DFT results

| compound | symmetry | system | theory | remark | result |
|---|---|---|---|---|---|
| LaBi₃Se₆ | #11 | Fe-for-La substitution, Δμ at the growth limit of lowest defect ΔHf | r²SCAN+rVV10 with HSE06 band edges | - | formation energy (EF = Eg/2) 1.28 eV |
| zircon-type YAsO₄ | #141 | missing As atom | HSE06 | further charges may be stable | transition level ε(5-/3-) measured from the VBM 4.41 eV; transition level ε(5-/3-) measured down from the CBM 1.70 eV |
| Nb2AuSn | I4/mmm | (001) surface, ending in half a plane of AuSn over 2 Nb | r2SCAN | - | work function φ 4.72 eV |
| zinc-blende SiGe | F-43m | vacancy of Si next to interstitial F, an ordered alloy | HSE06 | v_Si–F_i(+1) can rearrange into a lower defect | defect magnetic moment μ in the q = +1 state 0 μB |
| Zr₆Rh₂N(001) slab | #12 | terminated by Zr over Rh | r2SCAN | - | tensile surface stress τ averaged over in-plane directions 0.1 N/m |
| YPt₅Al₂(103) slab | #139 | terminated by Pt over Al | r2SCAN | - | work function φ 4.17 eV |
| Ca₂Cu(001) slab | #62 | terminated by Ca over Ca and Cu | r²SCAN+rVV10 | - | cleavage energy per unit area 63.2 meV/Å^2; tensile surface stress τ averaged over in-plane directions 0.0 N/m |
| Zr₂Pd₂Au(100) slab | #63 | terminated by a half layer of Au over Zr | r2SCAN | - | outward displacement of the outermost Au atoms relative to the slab centre -0.15 angstrom |
| Li₃Sr₂NbN₄(010) slab | #58 | terminated by a half layer of N over a half layer of Sr, a half layer of N and Li₂Nb, from the bulk band edges | r2SCAN | - | electron affinity χ 1.74 eV |
| Y₂Hf₂O₅Se₂ | #139 | Hf antisite on the Y site, Δμ at the growth limit of lowest defect ΔHf | r²SCAN with HSE06 band edges | further charges may be stable | formation energy E_f of the defect with charge +1 for a Fermi level at the top of the valence band -0.56 eV; formation energy E_f of the defect with charge 0 for a Fermi level at the top of the valence band 1.93 eV; formation energy E_f of the defect with charge -1 for a Fermi level at the top of the valence band 5.18 eV |
| Cu2O | Pn-3m | Cl on O's site next to N on O's site | HSE06 | Cl_O–N_O(-1) has rearranged away from the named sites; Cl_O–N_O can rearrange into a lower defect | defect magnetic moment μ in the q = -1 state 1 μB |
| zinc-blende BN | - | vacancy-Mg pair (v(N)–Mg(B)) | PBE0 | v_N can rearrange into a lower defect | binding energy for (Mg(B)-v(N)) (q = +2) from Mg(B) (q = 0) + v(N) (q = +2) (energy cost of separating the pair) 3.77 eV; binding energy for (Mg(B)-v(N)) (q = +1) from Mg(B) (q = -1) + v(N) (q = +2) (energy cost of separating the pair) 3.72 eV; binding energy for (Mg(B)-v(N)) (q = 0) from Mg(B) (q = -1) + v(N) (q = +1) (energy cost of separating the pair) 3.30 eV; binding energy for (Mg(B)-v(N)) (q = -1) from Mg(B) (q = -1) + v(N) (q = 0) (energy cost of separating the pair) 3.36 eV; binding energy for (Mg(B)-v(N)) (q = -2) from Mg(B) (q = -1) + v(N) (q = -1) (energy cost of separating the pair) 2.37 eV |
| Rb₃AuPb₄(110) slab | #59 | terminated by a half layer of Rb over Rb and Pb, from the bulk band edges | r2SCAN | - | E_vac − E_VBM 2.34 eV |
| Si2.625Fe0.375N4 | P63/m | random alloy | HSE06 | - | calculated energy gap 0.59 eV |
| Ag₃NSeO₃ | #161 | Ni-for-Ag substitution | HSE06 | - | transition level ε(0/1+) measured from the VBM 1.42 eV; transition level ε(0/1+) measured down from the CBM 0.43 eV |
| cubic Zr₃N₄ | - | Cr-for-Zr substitution | r²SCAN with HSE06 band edges | - | transition level ε(0/1+) measured from the VBM 0.33 eV; transition level ε(0/1+) measured down from the CBM 1.23 eV; transition level ε(1-/0) measured from the VBM 0.56 eV; transition level ε(1-/0) measured down from the CBM 1.00 eV |